{"formula": "In3Ga3P4Sb2", "sg": "P3m1", "xc": "PBEsol", "formation energy [eV per atom]": -0.15}
{"formula": "GeSi2O6", "sg": "C222", "xc": "HSE06", "calculated band gap [eV]": 6.60}
{"formula": "MnFe2PtNi12", "sg": "R-3m", "xc": "PET-OMat-S (machine-learned potential)", "bulk modulus [GPa]": 183}
{"formula": "LiRuY2", "sg": "Fm-3m", "xc": "MS2", "formation energy [eV per atom]": -0.22}
{"formula": "NbPO5", "sg": "P4/nmm", "xc": "BLYP", "remark": "doubtful", "hole mass (harmonic mean over directions) [m_e]": 2.017}
{"formula": "ordered Co2Si0.25Ge0.75", "sg": "P-6m2", "case": "at 5 GPa", "xc": "r2SCAN", "lattice constant a [Å]": 3.906, "lattice constant c [Å]": 9.765, "density [g/cm³]": 9.235, "mean distance to the nearest neighbour [Å]": 2.307, "shortest distance from Ge to its first shell of neighbours [Å]": 2.255, "longest distance from Ge to its first shell of neighbours [Å]": 2.593}
{"formula": "C15 NaAu2", "case": "-0.5% biaxial strain in the (001) plane", "xc": "PBEsol", "density of states at the Fermi level [states/eV per atom]": 0.237, "mean in-plane stress, positive in tension [GPa]": -0.494}
{"formula": "CaF2-type CoSi2", "case": "at 6 GPa", "xc": "r2SCAN", "lattice constant a [Å]": 5.264, "density [g/cm³]": 5.242, "mean distance to the nearest neighbour [Å]": 2.279, "shortest distance from Co to its first shell of neighbours [Å]": 2.279, "longest distance from Co to its first shell of neighbours [Å]": 2.279, "change in volume [%]": -2.787, "experimental value": "CoSi2 (cubic, Fm-3m) at ambient pressure: a = 5.364 Å; CoSi2 (fluorite, Fm-3m) at ambient pressure: density 4.94 g/cm³ (pycnometry)"}
{"formula": "TiGeO4", "sg": "Pnc2", "case": "on the lattice of SnGeO4", "xc": "vdW-DF-cx", "calculated band gap [eV]": 2.08}
{"formula": "CuGaCl2Br2", "sg": "Cm", "xc": "LDA", "calculated band gap [eV]": 0.56}
{"formula": "HNiS2", "sg": "Cmcm", "xc": "r2SCAN", "volume [Å³ per atom]": 14.0}
{"formula": "MgAl2ZrO6", "sg": "P4/mmm", "xc": "PBEsol", "formation energy [eV per atom]": -2.76}
{"formula": "CuV2S4", "sg": "Fd-3m", "xc": "r2SCAN", "calculated band gap [eV]": 0.00, "experimental value": "band gap 0 eV (spinel, a metal, no gap)"}
{"formula": "WMoSe2Te2", "sg": "P3m1", "case": "at 1.5 GPa", "xc": "optB88-vdW", "volume [Å³ per atom]": 23.3}
{"formula": "GaSb", "sg": "Pm-3m", "case": "on the lattice of InSb", "xc": "PBEsol", "mean distance to the nearest neighbour [Å]": 3.232, "mean distance from the Ga site to its 8 nearest neighbours [Å]": 3.232}
{"formula": "ordered Sc0.75Ga0.25N", "sg": "R-3m", "case": "-3.6% biaxial strain in the (0001) plane", "xc": "MACE-MPA-0+D3(BJ) (machine-learned potential)", "energy relative to the unstrained cell [meV/atom]": 48.87, "mean in-plane stress, positive in tension [GPa]": -21.58}
{"formula": "W3TaSi8", "sg": "Immm", "xc": "PET-OMat-S (machine-learned potential)", "bulk modulus [GPa]": 205}
{"formula": "YCd2Ge2", "sg": "P-3m1", "case": "on the lattice of YAl2Ge2", "xc": "PBE", "mean distance to the nearest neighbour [Å]": 2.686, "mean distance from the Cd site to its 4 nearest neighbours [Å]": 2.675}
{"formula": "SnGe2Si3N8", "sg": "Pm", "case": "-1.2% biaxial strain in the (010) plane", "xc": "PBE", "lattice constant a [Å]": 7.767, "lattice constant b [Å]": 3.082, "lattice constant c [Å]": 7.900, "density [g/cm³]": 4.574, "mean distance to the nearest neighbour [Å]": 1.786, "shortest distance from Sn to its first shell of neighbours [Å]": 1.975}
{"formula": "CaMgF4", "sg": "Cmmm", "case": "+2.4% uniaxial strain along [100]", "xc": "GW (G₀W₀@PBE)", "calculated band gap [eV]": 10.48}
{"formula": "M'-LuTaO4", "sg": "P2/c", "case": "+0.5% uniaxial strain along [010]", "xc": "AM05", "hole mass (harmonic mean over directions) [m_e]": 2.027}
{"formula": "Sr2PdO3", "sg": "Immm", "case": "+0.75% biaxial strain in the (100) plane", "xc": "PBE", "longest distance from O to its first shell of neighbours [Å]": 2.074, "strain normal to the (100) plane [%]": -0.470}
{"formula": "1T-NbTe2", "sg": "P-3m1", "case": "-1.5% biaxial strain in the (0001) plane", "xc": "PBE+D3(BJ)", "lowest optical phonon at the zone centre (negative if imaginary) [cm⁻¹]": 112.1}
{"formula": "Ti3Nb3Al2C4", "sg": "P-3m1", "case": "+3% biaxial strain in the (0001) plane", "xc": "r2SCAN", "density of states within about 0.4 eV of the Fermi level [states/eV per atom]": 0.303}